| compound | symmetry | case | theory | remark | result |
|---|---|---|---|---|---|
| SnTi₃S₈ | P4̄ | - | SevenNet-0 (machine-learned potential) | - | Hill shear modulus 5.23 GPa; E_VRH 11.65 GPa; elastic stiffness constant C11 9.37 GPa; elastic stiffness constant C12 -1.58 GPa; elastic stiffness constant C13 4.54 GPa; elastic stiffness constant C33 21.58 GPa |
| YInB₂N₄ | Cm | - | DFT-PBE | - | softest optical mode frequency at q = 0 (negative if unstable) 68.98 1/cm |
| ordered Hg₀.₂₅Zn₀.₇₅Se | Cm | - | HSE06@PBE | - | computed E_g^dir 1.478 eV |
| ordered Ba₀.₅Sr₀.₅Ti₀.₅Hf₀.₅O₃ | I4̄ | under biaxial strain of +2% in the (110) plane | DFT-PBEsol | - | cell parameter along the c axis 8.232 angstrom; D_calc 6.789 g/cm3; average nearest-neighbor distance ⟨d_NN⟩ 2.136 angstrom; minimum first-shell distance around Ti 1.939 angstrom; longest Ti–neighbour distance in the first coordination sphere 2.073 angstrom; strain perpendicular to the (110) plane -1.203 % |
| PbSrHfZrO₆ | F4̄3m | in the unit cell of BaSrHfZrO₆ | HSE06@PBE | - | computed E_g^dir 4.616 eV |
| ordered Ga₀.₅In₀.₅BN₂ | P4/mmm | - | DFT-PBEsol | - | formation enthalpy 0.79 eV atom⁻¹ |
| BiSb₃Se₃Te₃ | R3m | - | r²SCAN+D3(BJ) | - | formation enthalpy -0.25 eV atom⁻¹ |
| ordered Ge₀.₅Si₀.₅O₂ | P2₁2₁2 | - | r²SCAN+rVV10 | doubtful | harmonic average of the effective mass of holes over crystal directions 1.042 mₑ |
| LaLuAl₂O₆ | P4/mmm | - | DFT-PBEsol | - | volume 10.2 Å³/atom |
| Si3Ge3N8 | Cc | +5.4% shear strain between [001] and [010] | r²SCAN+rVV10 | - | computed E_g^dir 4.103 eV |
| Ta2O5 | Cmmm | +1.5% uniaxial strain along [100] | DFT-PBE | doubtful | m_e* 0.41 mₑ |
| GaMn | Pm-3m | - | DFT-PBEsol | not the ground state | volume 13.3 Å³/atom |
| ordered ScIn₀.₅Ga₀.₅O₃ | Cm | -1.5% [010] uniaxial strain | DFT-PBE | - | cell length a 11.51 angstrom; unit cell dimension b 3.169 angstrom; cell parameter along the c axis 6.947 angstrom; D_calc 5.041 g/cm3; average nearest-neighbor distance ⟨d_NN⟩ 2.011 angstrom; minimum first-shell distance around In 2.049 angstrom |
| SnSSe | C2/m | - | PET-MAD-S 1.6+D3(BJ) (machine-learned potential) | without LO-TO splitting | maximum zone-center phonon frequency (no LO-TO splitting) 317 1/cm |
| L11 PtCu | R3̄m | pressure: 12 GPa | DFT-PBEsol | - | density of states within about 0.2 eV of the Fermi energy 0.396 states/eV per atom; mean Fermi velocity ⟨v_F⟩ 7.796 10⁵ m/s; enthalpy difference with respect to the CsCl-type structure -57.74 meV per atom |
| InAg₃O₂ | Cmme | - | PET-OMat-S (machine-learned potential) | doubtful: it relaxed to a cell whose proportions differ from the given one's by over 8% | volume 19.7 Å³/atom |
| ferroelectric orthorhombic HfO₂ | - | biaxially strained by +3% in the (001) plane, cell otherwise fixed | DFT (LDA) | - | harmonic average of the effective mass of holes over crystal directions 1.880 mₑ |
| BaSn₃O₄ | Cm | - | rev-vdW-DF2 | doubtful | harmonic average of the effective mass of holes over crystal directions 1.286 mₑ |
| Pb₃SnTi₂O₉ | Cm | - | SevenNet-l3i5+D3(BJ) (machine-learned potential) | without LO-TO splitting | maximum zone-center phonon frequency (no LO-TO splitting) 768 1/cm |
| ordered InTe₀.₂₅Se₀.₅S₀.₂₅ | P3m1 | - | PBE+D3 | doubtful: the gap is so narrow that the bands may be inverted | harmonic average of the effective mass of holes over crystal directions 0.168 mₑ |
| MnFePtNi | Pmmm | - | r²SCAN+rVV10 | - | density of states within about 0.2 eV of the Fermi energy 0.524 states/eV per atom; mean Fermi velocity ⟨v_F⟩ 4.676 10⁵ m/s; spin polarization P close to the Fermi level -33.90 %; maximum local spin moment 3.829 μ_B |
| Ta₂V₃Si | P6₃/mmc | under biaxial strain of +1.5% in the (0001) plane | SevenNet-0 (machine-learned potential) | - | volume 15.0 Å³/atom |
| LaYO₃ | P3m1 | under biaxial strain of -3.6% in the (112̄0) plane | DFT-PBE | - | cell length a 3.748 angstrom; cell parameter along the c axis 5.829 angstrom; D_calc 6.236 g/cm3; average nearest-neighbor distance ⟨d_NN⟩ 2.294 angstrom; minimum first-shell distance around Y 2.195 angstrom; longest Y–neighbour distance in the first coordination sphere 2.252 angstrom |
| Hf₆CoNi₃Si₆ | Cm | under biaxial strain of -0.75% in the (001) plane | DFT-PBEsol | - | volume 14.7 Å³/atom |
| Li5NbO5 | C2/m | - | DFT-r2SCAN | - | computed bandgap 3.58 eV |
| Cd4Se3Te | P3m1 | +2.4% biaxial strain in the (0001) plane | DFT (LDA) | - | computed bandgap 0.18 eV |
| La₂MnAlO₆ | P4/mmm | - | MS2 | doubtful: the run may have ended in a false, metastable or unconverged electronic or spin state | density of states within about 0.2 eV of the Fermi energy 0.200 states/eV per atom; spin polarization P close to the Fermi level -92.40 %; maximum local spin moment 1.789 μ_B |
| SnPt₂Se₃S₃ | - | atomically thin sheet | PBE+D3(BJ) | doubtful | conduction band minimum below the vacuum level 5.31 eV |
| CoPt₃Al₆ | P3m1 | under biaxial strain of +0.8% in the (0001) plane | EAM (force field) | - | volume 16.1 Å³/atom |
| GeWO₅ | I4mm | pressure: 6 GPa | DFT-PBEsol | - | cell length a 5.023 angstrom; cell parameter along the c axis 8.551 angstrom; D_calc 5.180 g/cm3; average nearest-neighbor distance ⟨d_NN⟩ 1.781 angstrom; minimum first-shell distance around Ge 1.781 angstrom; longest Ge–neighbour distance in the first coordination sphere 1.789 angstrom |
| ZrTa₃Si₄ | Pmm2 | pressure: 3 GPa | DFT-PBEsol | doubtful: the cell's symmetry or starting geometry may have kept it from a lower structure | longest Ta–neighbour distance in the first coordination sphere 2.947 angstrom; dilatation ΔV/V -1.840 % |
| SrCaSn2O6 | Fm-3m | - | DFT-r2SCAN | - | cell length a 8.091 angstrom; D_calc 5.782 g/cm3; average nearest-neighbor distance ⟨d_NN⟩ 2.190 angstrom; minimum first-shell distance around Ca 2.861 angstrom; longest Ca–neighbour distance in the first coordination sphere 2.861 angstrom |